DFT results

Compound  Space group  System  Functional  Result
cobalt antimony sulfide(210) slab  P213, cubic  Co-terminated, with Sb2S2 beneath  r²SCAN  E_SS − E_V (filled surface states) 0.13 eV; unoccupied surface-state position below the conduction band edge 0.18 eV; isotropic surface stress f (tensile positive) 0.0 N/m
C9H6CoN6O2  C2/m  (40-1) surface, ending in N (out of C2H4N) over 3 N (out of C2N3), 2 C (out of C2N3), H2N, N, 2 O, C, C2H4 (out of C2H4N) and 2 C  r²SCAN+rVV10  E_SS − E_V (filled surface states) 0.16 eV; isotropic surface stress f (tensile positive) 0.0 N/m
strontium orthostannate(110) slab  Cmce, orthorhombic  O-terminated, with O and Sr beneath  r²SCAN  E_SS − E_V (filled surface states) 0.35 eV; unoccupied surface-state position below the conduction band edge 0.45 eV; isotropic surface stress f (tensile positive) 0.5 N/m
kotoite-type cobalt orthoborate(010) slab  -  O-terminated, with half a layer of B, 2 O and 3 Co beneath  r²SCAN+U  E_SS − E_V (filled surface states) 1.37 eV; unoccupied surface-state position below the conduction band edge 0.39 eV; isotropic surface stress f (tensile positive) -0.4 N/m